DFT results

χ-WCo3 was studied in EAM (force field) (remark: without LO-TO splitting), where its highest Γ-point phonon frequency equals 297 cm-1. tetragonal Rb2AuH5 (I4mm) (lattice parameters set to Cs2AuH5 values) was studied in r2SCAN meta-GGA, where its calculated minimum vertical band gap equals 2.044 eV. hexagonal WRu3 (P63/mmc) was studied in DFT (PBEsol) (remark: without LO-TO splitting), where its highest Γ-point phonon frequency equals 249 cm-1. Within HSE06+D3(BJ), trigonal PtVTe3S (P3m1) is found to have a V/N of 22 Å³/atom. Within DFT (PBEsol), tetragonal BaMgO2 (P4/nmm) is found to have a CBM effective mass of 0.51 m₀. Within PET-OMat-S (machine-learned potential), tetragonal LaAu2ZnAl (I-4m2) is found to have a C44 of 30.42 GPa, a ν (Hill average) of 0.413, a longitudinal wave velocity of the polycrystalline aggregate of 3.329 km s⁻¹, an aggregate shear-wave velocity VS of 1.284 km s⁻¹ and a Debye temperature from elastic constants of 156.3 K. cubic PtRhSi (F-43m) was studied in DFT (PBEsol), where its near-Fermi-level density of states (DOS, window half-width ≈ 0.2 eV) equals 0.324 states/eV per atom, its average Fermi velocity equals 9.049 10⁵ m/s, its Hill shear modulus equals 84.84 GPa, its E_VRH equals 227.2 GPa, its C11 equals 436.2 GPa and its C12 equals 134.4 GPa. trigonal InAlMo2O8 (P-3m1) (-0.5% (0001) biaxial strain) was studied in HSE06 hybrid DFT, where its calculated band gap equals 4.1 eV.